Simulation summary

* W-Mo-Al compound WMo5Al2 [P-4m2], Mn_W, 1 of 4 replaced: HSE substitutional energy 2.4 eV
* AsPSc2 [P4/mmm], Se_As, 1 of 8 replaced: optB88-vdW substitutional energy -1.1 eV
* V15Ru [Pm-3m], Fe substituting for V (site 4 of 4), 1 in 30: OFR2 (remark: doubtful: it includes the strain energy of another functional's geometry) substitutional energy -0.4 eV
* AlAsIn3Sb3 [P3m1], Zn_Al, 1 of 4 replaced: r²SCAN substitutional energy 0.4 eV
* Fe-Ga-Al compound Fe4GaAl5 [P4/mmm], Li_Ga, 1 of 4 replaced: GGA-PBEsol substitutional energy -0.8 eV
* AlB2-type HfB2 [P6/mmm], F substituting for B, 1 in 16: vdW-DF3-opt1 (remark: doubtful: it includes the strain energy of another functional's geometry) substitutional energy 3.1 eV
* Pd-Al compound PdAl [P213], Mg_Pd, 1 of 16 replaced: r²SCAN (remark: doubtful) substitutional energy 1.5 eV
* LaIn2BiTe4 [P2/m], Cd substituting for Bi, 1 in 4: GGA-PBEsol substitutional energy 0.0 eV
* SrRuIr2Ga4 [R-3m], Co substituting for Ru, 1 in 4: GGA-PBEsol substitutional energy 0.0 eV
* MnCO3 [P2/c], B substituting for C, 1 in 6: r²SCAN (remark: not the ground state) substitutional energy -2.3 eV
* SrZn2 [P63/mmc], Mg substituting for Zn (6-fold site), 1 in 24: HSE substitutional energy 0.3 eV
* Ga2SbS4 [I4/m], As substituting for Sb, 1 in 4: DFT-LDA (remark: doubtful: it includes the strain energy of another functional's geometry) substitutional energy 0.5 eV
* Al8As2P3Sb3 [Cm], Si_As (site 1 of 2), 1 of 4 replaced: rev-vdW-DF2 (remark: doubtful: it includes the strain energy of another functional's geometry) substitutional energy 1.6 eV
* KNbO3 [Pm], As substituting for Nb, 1 in 8: HSE (remark: doubtful: it includes the strain energy of another functional's geometry) substitutional energy 6.9 eV
* yttrium hafnium nitride Y4HfN5 [I4/m], S_N (next to 2 Hf and 4 Y), 1 of 15 replaced: r²SCAN (remark: doubtful) substitutional energy 0.9 eV
* manganese cobalt copper nitride MnCo2CuN [P2/m], Ni_Cu, 1 of 6 replaced: GGA-PBEsol substitutional energy -0.1 eV
* HfS2 (hafnium disulphide), Se_S in a sheet, 1 of 24 replaced: GGA-PBEsol substitutional energy 0.4 eV
* hafnium nickel telluride Hf6NiTe2 [P31m], P_Te, 1 of 6 replaced: TM (remark: doubtful: it includes the strain energy of another functional's geometry) substitutional energy -1.2 eV
* Si2GeSn [R-3m], Sb substituting for Si (next to 3 Ge and 1 Sn), 1 in 16: r2SCAN+rVV10 substitutional energy 0.5 eV
* Ba2Ca2As2O [I4/mmm], S substituting for As, 1 in 10: GGA-PBEsol substitutional energy -1.0 eV
* SeTeZn2 [Cm], S_Te (site 2 of 3), 1 of 9 replaced: r2SCAN+D3(BJ)-ATM substitutional energy -0.8 eV
* cesium molybdenum fluoride Cs2MoF6 [P-3m1], Ba_Cs, 1 of 6 replaced: GGA-PBEsol substitutional energy -1.9 eV
* Mg4Ta3MnN8 [R-3m], P substituting for N (next to 3 Mg and 3 Ta), 1 in 16: r²SCAN substitutional energy 3.9 eV
* Ge6Si5Sn5 [P1], Al_Ge (site 5 of 6), 1 of 12 replaced: PET-MAD-S 1.6 (machine-learned potential) substitutional energy 0.0 eV
* Ga2Se3 (digallium triselenide) [I41md], Sb_Se (3-fold site), 1 of 24 replaced: PBEsol+D3 (remark: doubtful: it includes the strain energy of another functional's geometry) substitutional energy 1.9 eV
* YSi2 (yttrium disilicide) [P6/mmm], Ge_Si, 1 of 16 replaced: r²SCAN substitutional energy 0.1 eV
* zirconium sulfide Zr5S8 [R-3m], Te_S (4-fold site), 1 of 32 replaced: r2SCAN+SOC (remark: doubtful: it includes the strain energy of another functional's geometry) substitutional energy 1.8 eV
* niggliite (PtSn), Zn_Sn, 1 of 24 replaced: r2SCAN+SOC (remark: doubtful: it includes the strain energy of another functional's geometry) substitutional energy 0.4 eV
* B2 InRh, Pb_Rh, 1 of 16 replaced: HSE substitutional energy 4.1 eV
* TiPt5P [P4/mmm], Te substituting for P, 1 in 4: PET-OMat-S (machine-learned potential) substitutional energy 2.2 eV
* WPd3Cu2 [P4/mmm], Ti substituting for W, 1 in 4: DFT-LDA (remark: doubtful: it includes the strain energy of another functional's geometry) substitutional energy -1.1 eV
* Zr-Rh-Ag compound Zr2Rh2Ag [P4/mbm], Ti_Zr, 1 of 12 replaced: HSE substitutional energy 0.4 eV